We ran hybrid DFT (HSE06) on ZnCdO2 in P3m1 (at 20 gigapascals) and found that its calculated lowest direct band-gap energy E_dir is 0.361 eV. When KNaMnF4 in I4mm is calculated with PBE0, the magnetic moment per atom is 0.00 μ_B/atom. We ran DFT (LDA) on Tl2BiAsSnS6 in P3 and found that its hole effective mass mh* harmonically averaged over directions is 0.865 m0. Measurements on PbTiO3 (tetragonal perovskite, P4mm) find a bulk modulus of 85.7 GPa (X-ray diffraction). When cubic PbTiO3 in Pm-3m is calculated with SevenNet-0 (machine-learned potential), the K0 is 170 GPa. When Al4ZnMgO8 in F-43m is calculated with PBE0@PBE, the calculated VBM–CBM gap is 7.13 eV. When Zn2AuMn3 in Cmmm is calculated with RPBE, the magnetic moment per atom is 1.66 μ_B/atom. When NiHo2B6P4 in Pbam is calculated with DFT-PBE, the E_f is -0.06 eV per atom. We ran PBE+D3(BJ) on AlB5N5P in Cm (+0.75% shear deformation between [100] and [010]) and found that its elastic strain energy is 0.319 meV per atom and its shear stress σs is 1.197 GPa.